Compound; Symmetry; Functional; Mean surface energy of the equilibrium shape, from slabs that a learned potential relaxed and DFT didn't [J/m²]; Share of the equilibrium shape on its main form of face, from slabs that a learned potential relaxed and DFT didn't [%]; Flatness of the equilibrium shape, from slabs that a learned potential relaxed and DFT didn't; Elongation of the equilibrium shape, from slabs that a learned potential relaxed and DFT didn't; Sphericity of the equilibrium shape, from slabs that a learned potential relaxed and DFT didn't
ZnNi12O6(OH)10F4; C2/m; a learned potential, on slabs that it relaxed and DFT didn't; 0.58; 27; 1.33; 1.81; 0.84
SnTe4; I41/a; a learned potential, on slabs that it relaxed and DFT didn't; 0.26; 28; 1; 1.48; 0.92
Ag5Al3Se6I2; I-43m; a learned potential, on slabs that it relaxed and DFT didn't; 0.50; 84; 1; 1; 0.93
Ti24S25; C2; a learned potential, on slabs that it relaxed and DFT didn't; 1.27; 49; 2; 1.02; 0.82
CsZr8W60Bi8; P4/mmm; a learned potential, on slabs that it relaxed and DFT didn't; 0.51; 89; 16.24; 1; 0.34